| Crystal | Space group | System | Functional | max. atomic spin moment m$_{s}$ [μB] |
|---|---|---|---|---|
| RbTiSe$_{2}$ | C2/c | (001)-oriented surface, 8.3 Å thick film | HSE03 | 0.854 |
| CaMgO$_{2}$ | - | (010) slab, ca. 9 Å thick, outermost magnesium exchanged for copper | GGA-PBEsol | 0.550 |